Simulation summary

Br2 Cs1 In1 (R-3m)
functional: DD-RSH-CAM
computed Eg: 4.33 eV

ZrGeO4 (zirconium germanate) (I41/amd)
functional: LAK
orientationally averaged effective hole mass (harmonic average): 2.631 m_e